Relaxed structures from a DFT study of these cases:
- an O vacancy with added NH near the interface of HfO2/SiO2 on Si(001)
- an O vacancy near the interface of HfO2/SiO2 on Si(001)

They can include metastable forms and reference structures, such as a clean host or a free molecule. Learned potentials proposed many of the starting structures, and made any amorphous part.

A periodic cell (H5Hf33NO129Si122), relaxed in r2SCAN:
290
Lattice="10.8885 0 0 0 10.8885 0 1.0762 -0.3654 37.9438" pbc="T T T"
O 2.871 2.751 0.126
O 8.336 8.133 0.178
Si 9.481 9.288 0.242
Si 4.053 3.875 0.267
Si 1.61 1.754 0.405
Si 2.024 7.07 0.358
Si 4.122 9.41 0.405
Si 7.219 6.991 0.48
Si 7.531 1.821 0.551
Si 9.204 3.604 0.59
Si 0.264 8.172 1.528
Si 2.847 0.076 1.604
Si 5.696 2.806 1.639
Si 8.508 0.045 1.697
Si 3.053 5.487 1.704
Si 5.655 8.22 1.73
Si 0.123 2.792 1.842
Si 8.331 5.41 1.786
Si 4.293 1.405 2.967
Si 9.807 6.822 2.99
Si 1.55 9.556 2.99
Si 7.057 9.602 3.034
Si 6.949 4.13 3.15
Si 1.585 4.186 3.06
Si 4.365 6.83 3.118
Si 9.805 1.321 3.182
Si 5.654 0.057 4.377
Si 8.374 2.735 4.434
Si 2.953 2.769 4.371
Si 0.241 5.519 4.435
Si 2.937 8.217 4.38
Si 8.428 8.201 4.363
Si 0.28 -0.022 4.486
Si 5.671 5.498 4.529
Si 1.629 1.403 5.785
Si 7.005 1.394 5.779
Si 4.276 4.113 5.8
Si 9.759 4.121 5.772
Si 1.596 6.875 5.782
Si 7.081 6.874 5.802
Si 9.761 9.53 5.795
Si 4.309 9.574 5.761
Si 8.386 0.031 7.115
Si 0.24 2.76 7.136
Si 5.665 2.766 7.139
Si 2.94 5.506 7.142
Si 5.684 8.227 7.144
Si 2.974 0.051 7.159
Si 8.424 5.492 7.158
Si 0.236 8.192 7.165
Si 4.338 1.415 8.523
Si 9.74 1.394 8.484
Si 7.026 4.134 8.492
Si 1.588 4.15 8.5
Si 4.319 6.846 8.511
Si 9.778 6.841 8.545
Si 1.6 9.559 8.508
Si 7.055 9.582 8.512
Si 11.077 0.001 9.838
Si 2.986 2.823 9.844
Si 8.378 2.772 9.846
Si 5.717 0.066 9.873
Si 5.687 5.491 9.879
Si 11.134 5.483 9.905
Si 2.974 8.214 9.887
Si 8.397 8.209 9.886
Si 1.586 1.41 11.065
Si 9.714 4.133 11.217
Si 4.396 9.568 11.22
Si 7.038 1.442 11.265
Si 4.343 4.158 11.285
Si 1.604 6.86 11.268
Si 7.035 6.854 11.255
Si 9.724 9.562 11.291
Si 2.984 0.113 12.396
Si 11.096 2.689 12.431
Si 8.341 0.053 12.649
Si 8.382 5.507 12.63
Si 3.02 5.568 12.649
Si 11.102 8.189 12.649
Si 5.702 2.795 12.677
Si 5.747 8.23 12.675
Si 1.581 4.057 13.71
Si 1.7 9.627 13.75
Si 4.279 1.365 13.911
Si 9.813 1.353 13.911
Si 7.054 4.171 14.071
Si 9.776 6.796 14.064
Si 4.348 6.958 14.104
Si 6.989 9.682 14.148
Si 2.626 2.52 15.072
Si 11.009 5.138 15.112
Si 0.562 0.19 15.156
Si 8.762 2.971 15.199
Si 3.311 8.809 15.233
O 8.043 9.153 15.324
Si 5.071 10.494 15.251
Si 5.924 5.792 15.426
O 1.563 1.399 15.616
O 9.909 4.043 15.717
Si 8.546 7.696 15.921
H 0.921 5.749 16.198
N 7.142 6.739 16.23
O 3.071 3.294 16.429
O 8.18 2.17 16.502
H 5.372 0.057 16.641
O 11.187 10.243 16.552
O 5.032 5.324 16.726
O 2.502 8.668 16.687
H 6.838 6.854 17.194
Si 1.262 9.337 17.517
O 6.459 3.503 17.89
Si 7.844 2.668 18.003
Si 2.582 3.301 17.969
O 10.049 5.828 17.984
O 1.057 3.881 18.088
Si 5.273 4.574 18.129
Si 9.752 7.427 18.081
O 11.188 8.19 18.127
O 2.673 1.804 18.548
O 9.207 3.403 18.527
O 3.808 4.121 18.683
Si 10.498 4.414 18.651
O 1.899 10.193 18.732
O 7.412 1.444 18.94
O 5.922 5.536 19.269
Si 2.04 0.707 19.533
O 8.981 7.704 19.544
O 11.44 1.265 19.897
O 6.638 10.033 19.968
Si 7.508 0.507 20.238
O 10.73 4.683 20.218
O 9.107 0.23 20.412
Si 6.37 5.163 20.789
O 2.906 0.542 20.882
Si 10.36 1.008 21.045
O 7.812 4.505 21.059
Si 9.188 7.96 21.148
Hf 5.978 8.78 21.318
O 5.271 4.131 21.426
O 6.362 6.64 21.481
O 10.369 8.911 21.516
O 7.061 1.175 21.631
O 3.244 5.735 21.651
Hf 9.701 4.439 21.814
O 10.002 2.39 21.893
O 4.12 8.215 21.858
O 9.303 6.554 22.018
O 7.859 8.545 22.003
O 1.529 7.659 22.144
O 2.839 3.119 22.165
Si 3.877 4.343 22.185
O 10.993 0.244 22.33
Si 2.998 7.162 22.356
O 5.362 10.268 22.569
Hf 3.132 1.01 22.788
O 11.276 4.795 23.132
Hf 0.662 9.202 23.092
Hf 7.581 6.626 23.297
O 2.551 9.928 23.282
Hf 6.561 0.836 23.525
O 4.891 1.949 23.573
O 1.563 1.79 23.714
O 3.827 4.585 23.841
O 6.46 5.005 23.8
Hf 10.412 1.517 23.949
O 8.847 4.856 23.928
O 8.387 1.972 23.993
O 3.337 7.192 24.032
O 5.871 7.613 23.997
Hf 4.415 9.18 24.114
Hf 1.828 3.807 24.157
O 11.444 7.809 24.644
Hf 10.419 6.013 24.722
O 10.613 10.582 24.725
O 8.717 7.438 24.761
O 6.202 10.137 24.881
O 3.697 0.325 25.034
Hf 7.488 3.599 24.995
Hf 5.03 5.919 24.962
O 10.983 3.058 25.246
O 6.567 1.662 25.536
O 1.368 5.463 25.453
Hf 4.53 2.192 25.707
O 2.7 2.992 25.884
O 5.574 4.005 25.911
Hf 2.142 7.303 25.994
O 3.702 8.759 26.016
O 6.683 6.27 26.306
O 3.75 6.014 26.491
O 8.584 9.759 26.507
O 9.773 5.985 26.594
Hf 6.801 -0.252 26.746
O 1.439 0.764 26.837
Hf 8.285 7.579 26.761
Hf 10.505 10.406 26.778
O 7.982 3.751 26.888
O 1.268 9.108 26.851
Hf 3.003 10.463 26.886
O 9.909 1.441 27.023
Hf 0.925 2.704 27.146
O 4.674 0.878 27.334
O 6.478 8.809 27.545
Hf 6.496 4.911 27.875
O 9.963 7.94 27.997
O 1.93 6.892 28.053
O 7.25 1.127 28.179
O 10.375 3.908 28.188
O 2.23 3.783 28.305
Hf 8.861 2.489 28.363
O 4.895 3.66 28.436
Hf 3.367 5.464 28.477
O 8.01 6.17 28.531
Hf 9.943 5.851 28.736
O 5.212 6.383 28.834
O 2.761 9.712 28.848
O 10.608 10.325 28.864
Hf 0.824 8.506 28.961
Hf 5.585 1.872 29.194
O 0.915 1.862 29.336
O 7.289 3.469 29.389
Hf 5.755 8.324 29.378
O 5.394 10.482 29.648
O 3.715 1.503 29.885
O 11.055 6.936 30.098
Hf 2.345 2.968 30.191
O 9.267 1.877 30.257
O 2.894 5.109 30.366
O 7.371 8.209 30.359
Hf 3.587 10.357 30.506
Hf 10.889 0.486 30.572
O 9.531 4.663 30.728
O 4.392 8.469 30.875
O 0.923 9.36 30.87
O 5.843 2.5 31.225
Hf 7.919 3.245 31.381
O 1.934 0.859 31.596
O 1.048 3.688 31.645
Si 10.57 4.505 31.947
Si 7.705 8.408 31.927
O 3.497 3.382 32.059
O 7.068 4.928 32.069
Hf 11.16 7.869 32.127
O 2.39 7.211 32.245
O 9.168 7.847 32.186
O 9.874 0.093 32.266
O 7.456 9.954 32.307
Si 4.825 2.598 32.503
Hf 2.509 5.185 32.451
O 7.804 1.71 32.616
O 11.23 5.817 32.608
O 6.497 7.591 32.745
O 3.201 9.839 32.686
Si 8.402 0.25 32.914
O 4.252 1.117 32.876
O 4.721 5.945 32.936
Hf 4.051 7.954 32.945
Si 2.738 0.477 32.984
O 9.755 3.598 33.055
Si 6.371 5.939 33.086
O 5.438 3.315 33.834
O 11.193 8.722 33.915
O 1.922 0.782 34.309
O 2.432 5.208 34.413
O 8.259 0.075 34.539
O 7.183 5.841 34.499
Si 9.979 3.447 34.717
O 3.409 7.627 34.802
O 11.504 2.889 35.058
O 8.782 2.522 35.245
O 9.254 7.476 35.23
O 3.484 2.548 35.318
O 9.636 4.923 35.269
Si 10.752 8.147 35.35
Si 1.954 1.963 35.433
Si 5.111 2.804 35.365
Si 2.438 6.464 35.432
O 6.196 1.576 35.516
Si 8.483 6.069 35.464
Si 7.809 1.252 35.552
O 11.818 6.989 35.721
O 5.443 3.818 36.602
O 10.811 9.237 36.586
O 1.867 1.282 36.902
O 2.875 5.908 36.898
O 7.87 6.009 36.968
O 8.162 0.799 37.053
H 5.847 9.618 37.139
H 10.766 3.665 37.205
O 4.117 7.909 37.867

A periodic cell (H5Hf33NO129Si122), relaxed in HSE06:
290
Lattice="10.8885 0 0 0 10.8885 0 1.0762 -0.3654 37.9438" pbc="T T T"
O 2.865 2.716 0.156
O 8.329 8.106 0.211
Si 4.041 3.842 0.288
Si 9.472 9.259 0.263
Si 1.604 1.721 0.421
Si 2.014 7.048 0.37
Si 4.112 9.385 0.425
Si 7.209 6.969 0.497
Si 7.516 1.792 0.575
Si 9.183 3.567 0.62
Si 0.252 8.141 1.541
Si 2.835 0.046 1.62
Si 8.492 0.01 1.71
Si 5.68 2.774 1.658
Si 3.035 5.456 1.711
Si 5.641 8.189 1.744
Si 8.313 5.38 1.799
Si 0.11 2.754 1.853
Si 4.279 1.372 2.978
Si 9.793 6.789 2.993
Si 1.536 9.524 2.997
Si 7.043 9.567 3.044
Si 1.569 4.153 3.064
Si 4.349 6.794 3.123
Si 9.791 1.285 3.189
Si 6.932 4.098 3.158
Si 5.638 0.02 4.378
Si 2.935 2.735 4.37
Si 8.357 2.699 4.43
Si 0.222 5.483 4.432
Si 2.921 8.182 4.378
Si 8.413 8.161 4.362
Si 5.65 5.46 4.531
Si 0.264 10.829 4.489
Si 1.614 1.367 5.779
Si 6.989 1.357 5.773
Si 4.257 4.075 5.797
Si 9.741 4.085 5.763
Si 1.576 6.839 5.773
Si 7.065 6.832 5.795
Si 4.293 9.536 5.753
Si 9.742 9.491 5.79
Si 2.96 0.012 7.147
Si 8.37 -0.008 7.103
Si 0.22 2.722 7.12
Si 5.644 2.722 7.128
Si 8.4 5.444 7.148
Si 2.916 5.467 7.125
Si 5.669 8.186 7.127
Si 0.215 8.152 7.154
Si 4.321 1.371 8.513
Si 9.724 1.356 8.464
Si 1.567 4.109 8.479
Si 7.007 4.078 8.482
Si 4.3 6.806 8.48
Si 9.751 6.8 8.523
Si 1.581 9.523 8.487
Si 7.034 9.543 8.492
Si 11.067 -0.027 9.813
Si 8.354 2.704 9.835
Si 2.96 2.778 9.822
Si 5.654 5.44 9.842
Si 2.961 8.177 9.849
Si 5.701 0.018 9.859
Si 11.104 5.436 9.87
Si 8.377 8.173 9.859
Si 1.57 1.372 11.06
Si 9.693 4.075 11.182
Si 1.586 6.817 11.201
Si 6.995 6.812 11.197
Si 4.368 9.527 11.195
Si 9.715 9.534 11.247
Si 7.033 1.361 11.269
Si 4.321 4.101 11.252
Si 2.977 0.082 12.39
Si 11.067 2.644 12.42
Si 8.343 5.459 12.547
Si 5.682 2.731 12.639
Si 2.97 5.514 12.58
Si 5.701 8.168 12.624
Si 11.11 8.167 12.564
Si 8.338 -0.039 12.668
Si 1.539 4.037 13.685
Si 1.68 9.594 13.728
Si 4.291 1.31 13.918
Si 9.79 1.312 13.916
Si 9.726 6.805 13.914
Si 7.018 4.133 14.003
Si 4.266 6.898 14.029
Si 7.039 9.474 14.132
Si 2.627 2.515 15.048
Si 10.937 5.171 15.043
Si 0.572 0.169 15.148
Si 8.725 2.967 15.162
Si 3.306 8.765 15.189
Si 5.12 10.387 15.203
Si 5.841 5.744 15.321
Si 8.278 7.859 15.471
O 1.57 1.386 15.569
O 9.85 4.07 15.644
N 7.035 6.791 15.978
H 0.832 5.796 16.13
O 3.021 3.326 16.398
O 8.152 2.207 16.49
H 5.387 -0.082 16.609
O 11.247 10.241 16.558
O 5.056 5.316 16.694
O 2.54 8.655 16.668
O 9 8.175 16.934
H 6.83 6.958 16.957
Si 1.338 9.359 17.521
Si 2.55 3.381 17.941
O 6.427 3.497 17.917
Si 7.842 2.715 17.991
O 10.036 5.945 17.971
O 1.035 3.985 18.063
Si 5.269 4.602 18.116
Si 9.839 7.54 18.178
O 11.294 8.239 18.223
O 2.635 1.899 18.549
O 9.185 3.512 18.465
O 3.783 4.195 18.641
Si 10.473 4.517 18.622
O 2.01 10.254 18.688
O 7.489 1.484 18.948
O 5.924 5.557 19.258
Si 2.06 0.757 19.513
O 9.048 7.781 19.605
O 11.434 1.235 19.875
O 6.649 10.08 19.968
Si 7.524 0.546 20.246
O 10.687 4.748 20.195
O 9.111 0.245 20.466
Si 6.364 5.198 20.782
O 2.925 0.614 20.862
Si 10.38 1.026 21.052
O 7.803 4.547 21.075
Si 9.197 8.001 21.208
Hf 5.982 8.811 21.301
O 5.258 4.181 21.423
O 6.358 6.674 21.473
O 7.052 1.221 21.626
O 10.349 8.958 21.624
O 3.233 5.783 21.667
Hf 9.698 4.471 21.812
O 10.027 2.42 21.88
O 4.136 8.25 21.87
O 9.305 6.583 22.046
O 7.844 8.564 22.02
O 2.839 3.171 22.173
Si 3.872 4.393 22.191
O 1.544 7.723 22.158
O 11.041 0.293 22.337
Si 3.005 7.211 22.371
O 5.4 10.279 22.577
Hf 3.128 1.057 22.774
O 11.263 4.814 23.14
Hf 0.691 9.255 23.136
Hf 7.569 6.648 23.305
O 2.588 9.98 23.282
Hf 6.569 0.867 23.52
O 4.882 1.958 23.572
O 1.577 1.839 23.72
O 3.831 4.626 23.844
O 6.459 5.029 23.818
Hf 10.429 1.564 23.945
O 8.843 4.882 23.932
O 8.397 2.005 23.992
O 3.342 7.235 24.042
O 5.872 7.628 24.024
Hf 4.434 9.216 24.128
Hf 1.834 3.849 24.171
Hf 10.414 6.048 24.72
O 11.449 7.847 24.665
O 10.632 10.635 24.735
O 8.714 7.451 24.768
O 6.215 10.173 24.889
Hf 7.489 3.627 25.009
Hf 5.034 5.94 24.984
O 3.708 0.348 25.068
O 10.995 3.082 25.256
O 1.366 5.503 25.445
O 6.567 1.696 25.522
Hf 4.53 2.207 25.707
O 2.706 3.025 25.887
O 5.576 4.028 25.925
Hf 2.147 7.332 26.008
O 3.702 8.79 26.026
O 6.687 6.289 26.324
O 3.746 6.042 26.503
O 8.605 9.781 26.514
O 9.777 6.012 26.596
Hf 6.823 -0.228 26.75
Hf 8.296 7.595 26.772
Hf 10.523 10.445 26.788
O 1.454 0.789 26.858
O 7.977 3.77 26.905
O 1.277 9.138 26.872
Hf 3.016 10.486 26.913
O 9.925 1.472 27.044
Hf 0.931 2.727 27.157
O 4.687 0.915 27.347
O 6.502 8.842 27.56
Hf 6.504 4.935 27.892
O 9.971 7.946 28.013
O 1.934 6.914 28.063
O 7.255 1.156 28.178
O 10.38 3.931 28.198
O 2.236 3.799 28.317
Hf 8.866 2.515 28.378
O 4.904 3.695 28.463
Hf 3.373 5.483 28.489
O 8.019 6.19 28.538
Hf 9.951 5.875 28.74
O 5.211 6.414 28.841
O 2.769 9.73 28.874
O 10.617 10.34 28.867
Hf 0.827 8.524 28.973
Hf 5.59 1.895 29.2
O 0.917 1.883 29.359
O 7.292 3.482 29.407
Hf 5.766 8.351 29.389
O 5.4 10.502 29.648
O 3.725 1.523 29.897
O 11.059 6.95 30.107
Hf 2.352 2.985 30.201
O 9.262 1.882 30.264
O 2.892 5.118 30.373
O 7.374 8.229 30.377
Hf 3.605 10.382 30.524
Hf 10.888 0.498 30.58
O 9.541 4.655 30.761
O 4.415 8.5 30.897
O 0.9 9.37 30.88
O 5.852 2.503 31.243
Hf 7.925 3.252 31.398
O 1.939 0.858 31.604
O 1.065 3.698 31.665
Si 7.715 8.42 31.942
Si 10.584 4.505 31.974
O 3.512 3.4 32.06
O 7.074 4.931 32.094
Hf 11.162 7.875 32.139
O 9.174 7.859 32.193
O 9.88 0.108 32.275
O 2.403 7.224 32.256
O 7.468 9.964 32.325
Si 4.827 2.605 32.512
Hf 2.519 5.199 32.458
O 7.819 1.719 32.632
O 11.245 5.824 32.612
O 3.208 9.85 32.698
O 6.514 7.6 32.761
Si 8.414 0.26 32.928
O 4.244 1.127 32.874
Si 2.736 0.482 32.993
O 4.737 5.965 32.95
Hf 4.061 7.965 32.96
O 9.786 3.6 33.091
Si 6.385 5.951 33.102
O 5.428 3.307 33.853
O 11.185 8.715 33.934
O 1.92 0.787 34.314
O 2.445 5.222 34.417
O 8.269 0.077 34.549
O 7.192 5.849 34.515
Si 9.994 3.441 34.748
O 3.422 7.635 34.816
O 11.516 2.884 35.099
O 3.489 2.524 35.341
O 8.802 2.507 35.266
O 9.632 4.909 35.303
O 9.265 7.46 35.254
Si 5.113 2.786 35.381
Si 2.452 6.47 35.439
Si 10.757 8.138 35.368
O 6.208 1.57 35.519
Si 1.959 1.948 35.456
Si 8.486 6.061 35.486
Si 7.819 1.246 35.566
O 11.835 6.993 35.731
O 5.437 3.785 36.629
O 10.804 9.214 36.612
O 1.875 1.25 36.914
O 2.878 5.904 36.902
O 7.862 6.001 36.982
O 8.155 0.792 37.068
H 10.735 3.62 37.23
H 5.836 9.592 37.159
O 4.104 7.89 37.897
